LC-ωPBE-D3(BJ)/SMD//B3LYP-D4 gives Si–H bond cleavage by water, assisted by aqueous H$_{3}$PO$_{4}$, in Si(SiH$_{3}$)$_{2}$(OH)-H (a cluster model of Si) (3 extra explicit H2O, [etchant] = 1 M, associative pathway) (remark: this method missed its lab check; the change with temperature is unreliable) a log10 of the Eyring rate per bond in s⁻¹ (80 °C, 1 mol/L of etchant) of -4.6 and a log10 of the Eyring rate per bond in s⁻¹ (160 °C, 1 mol/L of etchant) of -3.3.
LAK on r2SCAN geometries gives an O atom (bonded to 2 In and 2 Zn at 1.90 to 2.25 Å) in a-In-Zn-O (cation ratio In:Zn = 2:1) (sample 7, generated by quenching, no defect introduced) (remark: such values missed their lab check; a learned potential made the glass) a quadrupole coupling C_Q of ¹⁷O of 1.58 MHz.
PBEsol ΔSCF on r2SCAN+rVV10 geometries predicts that an N atom (in C6H18N3Zr; bonded to 2 C and Zr; accepting an H bond from O; one of 3 alike) of the adsorbed product of the step O-H* + Zr(NMe2)4 → O-Zr(NMe2)3* + HNMe2 on amorphous Ta2O5 with 4.7 OH per nm² (coverage 0.79 per nm²) (remark: its lab check passed, but had no case like this; one small patch, and a learned potential made the glass; the surface is metastable, as it has a lower form; the product may have lower forms) has a core-level N 1s binding energy (from the vacuum level of the adsorbate-free surface, calibrated to one measured line) of 402.72 eV.
harmonic transition-state theory on RPBE//rev-vdW-DF2 predicts that the reaction TiCpCl3* → TiCpCl2* + Cl* on Si-terminated C54-TiSi2(111) precovered with 8.8 Si per nm² (1.36 nm² surface supercell) (remark: may be too fast, as any rise to the separated fragments isn't counted) has a log10 of the reaction probability per collision from the gas (300 °C) of -14.8.
HSE06 hybrid DFT gives an O-site vacancy adjacent to a substitutional S impurity at the O site (V$_{\mathrm{O}}$–S$_{\mathrm{O}}$) in β-gallium(III) oxide (space group No. 12) (at O sites with 3 Ga neighbors (average 1.91 Å) and 3 Ga neighbors (average 1.91 Å), spin moment 0 μB in the +2 charge state and 1 μB in the +1 charge state, with the +2 charge state in a metastable structure) (remark: one charge is never the lowest (negative U)) a transition level above valence band (+2/+1) of 3.27 eV and a transition level below conduction band (+2/+1) of 0.94 eV.
rev-vdW-DF2//r2SCAN+rVV10 predicts that the reaction CCTBA → CO* + C11H10Co2O5* (dissociative adsorption) on pristine W(110) surface (surface cell area 1.13 nm²) (remark: not checked against measurements) has a reaction energy (from the separated reactants to the product) of -5.25 eV and a reaction energy (from the separated reactants to the product, at the best site found) of -7.90 eV.
PBEsol on HSE06 geometries gives a substitutional N impurity at the O site adjacent to a substitutional F impurity at the O site (N$_{\mathrm{O}}$–F$_{\mathrm{O}}$) in hexagonal lanthana (charge -1, spin 1/2, on the O site with 6 La at a mean 2.73 Å and the O site with 4 La at a mean 2.39 Å, about Cs symmetry, nucleus: La with 7 O at 2.31 to 2.77 Å, 3.96 Å from the atom with the most spin) (remark: this charge is never the stable one; the defect's images may have set the spin's place) a net spin on the atom (in its Voronoi cell) of 0.009 electrons.
HSE06 hybrid DFT predicts that a substitutional Sn impurity at the Hf site adjacent to a substitutional Si impurity at the Hf site (Sn$_{\mathrm{Hf}}$–Si$_{\mathrm{Hf}}$) in monoclinic hafnia (charge -1, spin 1/2, about C1 symmetry, nucleus: O with 3 Hf at 2.16 to 2.21 Å, 1 Sn at 2.28 Å and 1 O at 2.48 Å, 2.28 Å from the atom with the most spin) (remark: this charge is never the stable one) has an isotropic ¹⁷O hyperfine coupling a of -121 MHz, an axial ¹⁷O hyperfine coupling b (A∥ = a + 2b) of -17.3 MHz, a quadrupole coupling eQVzz/h of ¹⁷O of -1.30 MHz, a field-gradient asymmetry η of 0.45, a net spin on the atom (in its Voronoi cell) of 0.123 electrons and a net s spin on the atom (in its PAW sphere) of 0.014 electrons.